Cs2GeOSeS (C2/m) | hybrid DFT (HSE06) | calculated energy band gap: 3.6 eV
Mg4HgS5 (R3m) | GW (G₀W₀@r²SCAN) | calculated energy band gap: 2.7 eV
CuZn2WO6 (P1) | hybrid DFT (HSE06) | calculated energy band gap: 3.5 eV
Cr2IrC (R3m) | DFT (r2SCAN) | calculated energy band gap: 0.0 eV
NiNb3S6 (P6322) | hybrid DFT (HSE06) | calculated energy band gap: 0.0 eV [observed: band gap 0 eV (metallic, no gap)]
K2Sc2US6 (C2/m) | hybrid DFT (HSE06) | calculated energy band gap: 2.6 eV
Y2Pt3 (C2/m) | DFT (r2SCAN) | calculated energy band gap: 0.0 eV
NaHoCl4 (P2/c) | hybrid DFT (HSE06) (remark: 4f levels left out) | calculated energy band gap: 6.2 eV
AcReO4F2 (P1) | hybrid DFT (HSE06) | calculated energy band gap: 5.8 eV
RbKCu2F8 (I-4) | hybrid DFT (HSE06) | calculated energy band gap: 3.9 eV
C22H10Cl6 (P-1) | r²SCAN+rVV10 | calculated energy band gap: 2.6 eV
Na2PaUS6 (P21/c) | hybrid DFT (HSE06) | calculated energy band gap: 2.2 eV